single Ni adatom at a square-microfacet (A-type) step on the Os(0001) surface by transition-state theory on RPBE with r²SCAN+rVV10's prefactor (remark: the same calculation in r2SCAN+rVV10 missed its lab check on barriers) → rate per path of hopping on the terrace (25 °C) 5.5e+06 s⁻¹, rate per path of hopping on the terrace (100 °C) 8.3e+07 s⁻¹, rate per path of hopping on the terrace (250 °C) 1.8e+09 s⁻¹, rate per path of hopping on the terrace (400 °C) 1e+10 s⁻¹
single Sb adatom at a square-microfacet (A-type) step on the Re(0001) surface by transition-state theory on PBEsol with r²SCAN+rVV10's prefactor (remark: the same calculation in r2SCAN+rVV10 missed its lab check on barriers; only a scale, as the barrier is under 3 kT) → rate per path of hopping on the terrace (250 °C) 1.4e+11 s⁻¹, rate per path of hopping on the terrace (400 °C) 2.3e+11 s⁻¹
single Nb adatom at a square-microfacet (A-type) step on the Pt(111) surface by transition-state theory on r²SCAN+rVV10 with PBEsol's prefactor (remark: this method missed its lab check on barriers; the adatom is metastable, as it's lower once it enters or rearranges the surface; the slab's magnetism may be an artefact) → rate per path of hopping on the terrace (25 °C) 4.4e+10 s⁻¹, rate per path of hopping on the terrace (100 °C) 1.1e+11 s⁻¹
single molybdenum adatom at the B-type step edge, with its triangular microfacet, on silver (111) by transition-state theory on r²SCAN+rVV10 (remark: this method missed its lab check on barriers; the adatom is metastable, as it's lower once it enters or rearranges the surface; only a scale, as the barrier is under 3 kT) → rate per path of hopping on the terrace (25 °C) 3.6e+11 s⁻¹, rate per path of hopping on the terrace (100 °C) 4.5e+11 s⁻¹, rate per path of hopping on the terrace (250 °C) 5.9e+11 s⁻¹, rate per path of hopping on the terrace (400 °C) 6.8e+11 s⁻¹
single Al atom adsorbed at a close-packed step of Ir(100) by transition-state theory on RPBE with r²SCAN+rVV10's prefactor (remark: the same calculation in r2SCAN+rVV10 missed its lab check on barriers) → rate per path of hopping on the terrace (25 °C) 2.8e-05 s⁻¹, rate per path of hopping on the terrace (100 °C) 0.091 s⁻¹, rate per path of hopping on the terrace (250 °C) 910 s⁻¹, rate per path of hopping on the terrace (400 °C) 150000 s⁻¹
single Cu atom adsorbed at a close-packed step of Pd(100) by transition-state theory on RPBE with PBEsol's prefactor (remark: the same calculation in r2SCAN+rVV10 missed its lab check on barriers; the slab's magnetism may be an artefact) → rate per path of hopping on the terrace (25 °C) 190 s⁻¹, rate per path of hopping on the terrace (100 °C) 22000 s⁻¹, rate per path of hopping on the terrace (250 °C) 5.1e+06 s⁻¹, rate per path of hopping on the terrace (400 °C) 1e+08 s⁻¹